Q: What does scalar-relativistic CCSD(T) give for a two-atom system of uncharged Na and Al in free space (head-on approach along the lowest potential curve found, at the stated c.m. energy) (remark: not checked against measurements)?
A: The distance of closest approach (at 1000 eV) is 0.3447 Å and the distance of closest approach (at 3000 eV) is 0.2109 Å.

Task: estimate the r²SCAN+rVV10 result for the etch step (*O)SiF3 + HF(g) → *OH + SiF4(g) (HF breaking the last Si-O back bond) on α-cristobalite SiO2(101) with 4.9 single silanols per nm² (1.63 nm² cell).
Answer: zero-point correction to the activation barrier (from the adsorbed state) -0.08 eV, zero-point correction to the transition-state energy (relative to the separated reactants) 0.01 eV, zero-point correction to the adsorption energy before reaction 0.08 eV and zero-point correction to the reaction energy (from the separated reactants to the separated products) 0.07 eV

Q: What does rev-vdW-DF2 give for Si in place of one Al atom 4.2 Å below the Al/Ru-terminated RuAl(110) surface (remark: this method missed its lab check on pure metals)?
A: The substitution energy (Si taken from solid Si, Al returned to solid Al) is -0.36 eV.

Q: What does r2SCAN give for an O atom (neighbours Ga at 1.83 Å (which has 3 O), In at 2.24 Å (6 O), In at 2.36 Å (7 O), In at 2.59 Å (6 O); 2.9 Å from the defect) at an O vacancy (charge +1; the missing O was bonded to 1 In and 2 Ga; nearest metals Ga at 1.7 Å, Ga at 1.7 Å, In at 2.6 Å, In at 3.6 Å and In at 3.9 Å) in amorphous indium gallium oxide with an atomic In:Ga ratio of 1:1 (remark: a learned potential made the glass; this form is never the stable one in HSE06)?
A: The net s spin on the atom (in its PAW sphere) is 0.005 electrons and the net p spin on the atom (in its PAW sphere) is 0.108 electrons.

Task: estimate the PBEsol result for the Σ21 (4-21)[11-2] symmetric tilt grain boundary in CsCl-type RhAl (remark: not checked against measurements).
Answer: work of separation 3.26 J/m²

Task: estimate the HISS result for F on C's site in 4H-SiC (P63mc) (on the quasi-cubic site of C, net spin 0 μB at charge +3 and 1 μB at charge +2, in a metastable form at charge +3) (remark: one charge is never the lowest (negative U); such values missed their lab check).
Answer: vertical emission energy if radiative (electron capture at charge +3) 1.67 eV, vertical photoionization energy (electron release from charge +2) 2.94 eV, vertical emission energy if radiative (hole capture at charge +2) 0.74 eV and vertical photoionization energy (hole release from charge +3) 2.01 eV

Q: What does rev-vdW-DF2 give for NH on Si-terminated NiSi2(111)?
A: The net Bader charge on the adsorbate is -1.28 e, the work function change on adsorption (one adsorbate per 1.15 nm²) is -0.15 eV and the highest harmonic wavenumber of the adsorbate is 3330 cm-1.

Q: What does r2SCAN give for an In atom (bonded to 6 O; 2.66 Å from the defect) at interstitial H (charge -1; as a hydroxyl; nearest metals Zn at 2.0 Å, In at 2.4 Å, In at 2.7 Å, In at 2.7 Å and In at 3.0 Å) in amorphous In-Zn oxide (In:Zn = 1:1) (remark: not checked against measurements; a learned potential made the glass; metals trap two of the electrons, and in HSE06 such forms are almost never as stable as charge +1; without the cell's charged background, about 0.2 eV higher per unit of positive charge; with the core hole its sign may differ)?
A: The initial-state In 1s binding-energy shift (relative to its element's mean in the defect-free film) is -0.14 eV and the initial-state In 1s binding-energy shift (relative to the same atom without the defect) is 0.12 eV.

Task: estimate the rev-vdW-DF2 result for the reaction Ru(Me-amd)2(CO)* → Ru(Me-amd)(CO)* + Me-amd* on Ru/Si-terminated CsCl-type RuSi(110) (Me-amd: N,N'-dimethylacetamidinate).
Answer: Ru-N distance in the transition state (breaking bond) 2.94 Å, magnitude of the transition state's imaginary frequency (rigid slab) 71 cm-1, net Bader charge on the adsorbate in the transition state -1.05 e and zero-point correction to the forward barrier -0.02 eV

Task: estimate the optB88-vdW//rev-vdW-DF2 result for the reaction CHOH* → COH* + H* on Mo(110) (remark: not checked against measurements).
Answer: reaction energy (each species adsorbed separately) -0.75 eV

Q: What does r²SCAN+rVV10//rev-vdW-DF2 give for the reaction RuO(dmpd)* → Ru(dmpd)* + O* on Ru(0001) (dmpd: 2,4-dimethylpentadienyl) (remark: this method puts whole depositions too far uphill)?
A: The reaction energy (each species adsorbed separately) is -0.26 eV.

Q: What does LC-ωPBE-D3(BJ)/SMD//B3LYP-D4 give for the aqueous cleavage of the Si-N bond of Si(OH)-NH at a corner of the cage Si4(NH)6, whose other corners bear H (a cluster model of silicon nitride) by water (adduct-free direct route in pure H₂O, 3 explicit waters in addition to the reactants) (remark: this method missed its lab check; the change with temperature is unreliable; ωB97M-V's Si-N barriers are far below those from measured etch rates)?
A: The log10 of the Eyring rate per bond in s⁻¹ (80 °C, in pure water) is 3.3 and the log10 of the Eyring rate per bond in s⁻¹ (160 °C, in pure water) is 3.4.